[r²SCAN] GaP (F-43m) with Sn on 1.56% of the Ga sites (3.9×10²⁰ cm⁻³), periodic array of neutral dopants, at the undoped r2SCAN lattice, no spin-orbit coupling (remark: not checked against measurements; the sampled k-points may miss some valleys): EF relative to the CB edge (undoped host, equal number of excess electrons, jellium countercharge) = 0.141 eV
[harmonic transition-state theory on RPBE//rev-vdW-DF2] N2H4* dissociation to 2 NH2* on the Ir(211) surface covered with 9.1 NH per nm², 1.09 nm² surface supercell (remark: the barrier may be too high, as the path starts above the reactants' lowest state; the saddle has no imaginary mode on a rigid slab; the layer rearranges into a higher form than its reference, and a lower one may exist; the barrier may be too low, as DFT didn't follow the whole path): base-10 logarithm of the forward reaction rate constant in s⁻¹ at 200 °C = 1.9, base-10 logarithm of the forward reaction rate constant in s⁻¹ at 300 °C = 3.8, base-10 logarithm of the forward reaction rate constant in s⁻¹ at 400 °C = 5.2
[B3LYP-D4/C-PCM with no outer waters] aqueous-phase [Mg(HSO4)(H2O)5]+, octahedral, singlet, ligand bound by 1 sulfuryl O, protonated at sulfuryl O; ligand, in any protonation state: sulfate: maximum harmonic vibrational wavenumber = 3839 1/cm
[ωB97M-V//ωB97X-D3(BJ)] the gas-phase protolysis MoH(O)2Cl + H2 → MoH2(O)2 + HCl (remark: this method missed its lab check on transition metals' reaction enthalpies): ΔrH(298 K) = 133.7 kJ mol⁻¹, ΔrG(100 °C, 1 bar) = 127.7 kJ mol⁻¹, ΔrG(200 °C, 1 bar) = 126.4 kJ mol⁻¹, ΔrG(300 °C, 1 bar) = 125.3 kJ mol⁻¹, ΔrG(400 °C, 1 bar) = 124.3 kJ mol⁻¹
[ωB97M-V/C-PCM//B3LYP-D4] Zn–O cleavage by H3PO4(aq) in Zn(OH)(H2O)2–OIn(OH)2(H2O) (In, Ga, Zn or Sn oxide model cluster, e.g. for IGZO or ITO), extra explicit waters: 3, etchant: 1 M, path: new group binds to the metal first (remark: this method missed its lab check; a lower path may exist; the metal has fewer neighbors than in many solids, so may react far more easily than its film; the metal may hold too few waters; ωB97M-V's barriers on metals are below measured ones; forms with a further bridge, which can be much lower, were left out): overall free-energy barrier ΔG‡ (25 °C, largest climb from the reactants or any earlier minimum) = 42.1 kJ mol⁻¹, log10 of the reaction rate per bond in 1/s from the Eyring equation at 25 °C with 1 M etchant = 5.4
[r2SCAN-D4//ωB97X-D3(BJ)] an intermediate of the gas-phase ligand exchange Ir(Me-amd)(CO)2 + Si2H6 → IrH(CO)2 + CH3NC(CH3)N(CH3)SiH2SiH3, singlet, whose only reacting bonds are the old Ir-N and the new Ir-H; Me-amd: N,N'-dimethylacetamidinate (remark: not checked against measurements): 298 K enthalpy referenced to the isolated reactants = -63.4 kJ mol⁻¹
[rev-vdW-DF2] the reaction Si3H8* → SiH3SiHSiH3* + H* on Si-terminated IrSi(011) (axes b < a < c) precovered with 5.1 F per nm², 1.57 nm² cell (remark: this method missed its lab check on clean surfaces' barriers; a bond is so stretched that an adsorbate may be little more than its pieces; an adsorbed state may be short-lived; the saddle is mainly another motion than the bond's breaking): reverse Ea relative to isolated adsorbed products = 1.96 eV
[RPBE ΔSCF on r2SCAN+rVV10 geometries] pristine Al(111), surface Al atom (bonded to 9 Al, and to Al of the adsorbate; 0.1 Å below the adsorbate-free surface's top heavy atom; one of 2 alike) beside the adsorbed product of the step AlCl3 → AlCl2* + Cl*, adsorbed at an areal density of 0.91/nm² (remark: its lab check passed, but had no case like this; the product may have lower forms): binding energy of the Al 2p3/2 photoemission line (zero at the Fermi level, calibrated using one measured line) = 72.43 eV, aluminum 2p3/2 core-electron binding energy shift (ΔCEBE) from the same level in the substrate = -0.21 eV
[r2SCAN molecular dynamics] initially bare diamond(100), with symmetric dimers (2×1), then modified (added F: 15.8 per nm²), recoil ejection of F from the surface, kick along the outward normal to the F atom, which has 1 F-C bond to the surface and is outermost, 1.01 nm² cell at 0 K, one trajectory after a recoil of 5.482 eV: F kinetic energy perpendicular to the surface at 7.74 fs = 3.53 eV, F kinetic energy perpendicular to the surface at 18.48 fs = 1.37 eV, F kinetic energy perpendicular to the surface at 36.38 fs = 0.53 eV, F kinetic energy perpendicular to the surface at 59.78 fs = 0.33 eV, F kinetic energy perpendicular to the surface at 88.37 fs = 0.25 eV
[r2SCAN on HSE06 geometries] hafnon (hafnium(IV) silicate), complex of a substitutional titanium impurity at the hafnium site and a vacant silicon site (Ti_{Hf}–Va_{Si}), charge -1, spin 1/2, about C2v symmetry, nucleus: Ti with 6 O at 1.75 to 2.37 Å, part of the defect, 3.43 Å from the atom with the most spin: ∫(ρ↑ − ρ↓) dV over the atom's Voronoi cell = 0.000 electrons
[rev-vdW-DF2] bond cleavage in Ta(CH3O)2(NH3)* yielding Ta(CH3O)2(NH2)* + H* on ε-TaN(10-11) terminated by N atoms: transition-state N–H bond length for the bond being broken = 1.37 Å, magnitude of the imaginary frequency at the transition state in the rigid-slab approximation = 1347 1/cm, total net Bader charge of the adsorbed species in the TS geometry = 0.68 e, change in forward activation energy on including zero-point energy = -0.16 eV
[HISS] N_i point defect near the SiO2-on-Si3N4 interface, located 1.1 Å inside the amorphous SiO2 layer from interface 2, coordinated by 1 N + 1 Si at charge +1 and by 3 Si at charge -3 (remark: one site in one model; a metastable level in HSE06; the same calculation in HSE06 missed its lab check): thermodynamic transition level ε(0/-1) relative to the valence band maximum of amorphous Si3N4 = 0.95 eV